Simulation summary

[GGA-PBEsol] Ru (space group P63/mmc), solute Mo on the (0001) surface, unreconstructed, with the B step (close-packed, with a triangular microfacet), on the vicinal (01-19) surface with terraces 10.5 Å wide on average, between A and B steps in turn, one Mo per 8.1 Å of step, with Mo attached to the step as an adatom: atomic magnetic moment of molybdenum = 0.0 μ_B